At the LDA level, tetragonal Y$_{3}$PSb$_{2}$ in I4/mmm shows an average DOS within approximately ±0.4 eV of the Fermi level of 0.160 states/eV per atom. According to r2SCAN, orthorhombic CoAgPtNiAl$_{4}$ in Pmm2 (superlattice with a 2 + 2 repeat) has an average DOS within approximately ±0.4 eV of the Fermi level of 0.381 states/eV per atom. At the HISS level, tetragonal CaCdGa$_{3}$ in I-4m2 shows an average DOS within approximately ±0.4 eV of the Fermi level of 0.176 states/eV per atom. At the rev-vdW-DF2 level, Ti2Al3Pt3 in R-3m (1 + 1 superlattice) shows an average DOS within approximately ±0.4 eV of the Fermi level of 0.650 states/eV per atom. At the LDA level, orthorhombic Ta$_{2}$Mo$_{2}$CoIrRh$_{2}$ in Pmmm (superlattice with a 1 + 1 repeat) shows an average DOS within approximately ±0.4 eV of the Fermi level of 0.842 states/eV per atom. According to HSE03, orthorhombic MgIrRuCoC in Pmmm (superlattice with a 1 + 1 repeat) has an average DOS within approximately ±0.4 eV of the Fermi level of 0.391 states/eV per atom. According to HSE06, monoclinic ordered Sr$_{0.5}$Ca$_{0.5}$AuZn in P2$_{1}$/c (superlattice with a 2 + 2 repeat) has an average DOS within approximately ±0.4 eV of the Fermi level of 0.431 states/eV per atom. At the r2SCAN+rVV10 level, tetragonal MnSnNi$_{6}$ in P4/mmm (superlattice with a 2 + 2 repeat) shows an average DOS within approximately ±0.4 eV of the Fermi level of 0.655 states/eV per atom, a spin polarization near E$_{F}$ of -22.20 % and a largest local magnetic moment (spin contribution) of 3.618 μB. According to r2SCAN, orthorhombic Au$_{2}$Zn$_{3}$Cu$_{3}$ in Pmmn (superlattice with a 2 + 2 repeat) has an average DOS within approximately ±0.4 eV of the Fermi level of 0.276 states/eV per atom. At the HSE06 level, Sr4Hg3Ga in Pmm2 shows an average DOS within approximately ±0.4 eV of the Fermi level of 0.691 states/eV per atom. At the SCAN level, monoclinic CuAl$_{4}$ in C2/m shows an average DOS within approximately ±0.4 eV of the Fermi level of 0.348 states/eV per atom. According to SCAN, tetragonal ordered Pd$_{2}$AgZn$_{0.5}$Hg$_{0.5}$ in P4/mmm (superlattice with a 1 + 1 repeat) has an average DOS within approximately ±0.4 eV of the Fermi level of 0.263 states/eV per atom. At the optB86b-vdW level, orthorhombic Ta$_{3}$Ga in Cmcm shows an average DOS within approximately ±0.4 eV of the Fermi level of 0.580 states/eV per atom. At the r2SCAN level, trigonal Pd$_{2}$Ga$_{3}$ in P-3m1 shows an average DOS within approximately ±0.4 eV of the Fermi level of 0.256 states/eV per atom. According to rVV10, rhombohedral Ba$_{2}$PtCu in R3m has an average DOS within approximately ±0.4 eV of the Fermi level of 0.742 states/eV per atom. At the r2SCAN level, Zr2PtCo3Si4 in P-4m2 shows an average DOS within approximately ±0.4 eV of the Fermi level of 0.455 states/eV per atom. According to r2SCAN, Mn2Cu5Ni5 in Pmc21 (2 + 2 superlattice) has an average DOS within approximately ±0.4 eV of the Fermi level of 0.700 states/eV per atom, a spin polarization near E$_{F}$ of -47.92 % and a largest local magnetic moment (spin contribution) of 3.767 μB. At the PBEsol level, FeCoNiPt in Pmm2 (1 + 1 superlattice) shows an average DOS within approximately ±0.4 eV of the Fermi level of 0.903 states/eV per atom, a spin polarization near E$_{F}$ of -38.60 % and a largest local magnetic moment (spin contribution) of 2.880 μB. At the LDA level, orthorhombic IrGe in Pnma shows an average DOS within approximately ±0.4 eV of the Fermi level of 0.512 states/eV per atom. At the r2SCAN level, trigonal TaTi in P-3m1 (superlattice with a 4 + 4 repeat) shows an average DOS within approximately ±0.4 eV of the Fermi level of 1.272 states/eV per atom. According to LDA, tetragonal AgHfZrPd in P4mm has an average DOS within approximately ±0.4 eV of the Fermi level of 0.540 states/eV per atom. According to LDA, Hf2Zr2RuRh3 in Cm (2 + 2 superlattice) has an average DOS within approximately ±0.4 eV of the Fermi level of 0.498 states/eV per atom. At the HSE06 level, MgAu3 in Pmmn shows an average DOS within approximately ±0.4 eV of the Fermi level of 0.233 states/eV per atom. According to PBEsol, orthorhombic HfZrTiAlN in Pmma (superlattice with a 2 + 2 repeat) has an average DOS within approximately ±0.4 eV of the Fermi level of 0.568 states/eV per atom.